{"compound": "Bi2ClO4Pu", "space_group": "P4/mmm, tetragonal", "method": "r²SCAN", "m(Pu) [μ_B]": 4.32}
{"compound": "ordered BaAg2Sn1.5Ge0.5", "space_group": "P-4m2, tetragonal", "method": "r²SCAN", "mean Bader basin volume V_Bader of Ba [Å3]": 27.7, "mean Bader basin volume V_Bader of Ag [Å3]": 24.1, "mean Bader basin volume V_Bader of Sn [Å3]": 28.0, "mean Bader basin volume V_Bader of Ge [Å3]": 24.9}